According to PBE0-D4//rev-vdW-DF2, solid C6H17BClN (SMILES CC[N+]([BH2-]Cl)(CC)CC) (molecular crystal, space group P21, 2 formula units per primitive cell) (remark: the same calculation in rev-vdW-DF2 missed its lab check on differences between like compounds; melting and decomposition are ignored) has a base-10 logarithm of the vapor pressure in Pa at 25 °C of 1.4, a base-10 logarithm of the vapor pressure in Pa at 50 °C of 2.5, a base-10 logarithm of the vapor pressure in Pa at 100 °C of 4.3, a base-10 logarithm of the vapor pressure in Pa at 150 °C of 5.6 and a temperature giving 1 Torr saturation vapor pressure over the solid of 314 K.